DFT results

According to RPBE//rev-vdW-DF2, CF2C(O)CC(O)O on the (111) surface of copper (remark: the same calculation in rev-vdW-DF2 missed its lab check) has a ΔE_form (ref. H2O(g), CH4(g), HF(g), H2(g)) of 11.42 eV.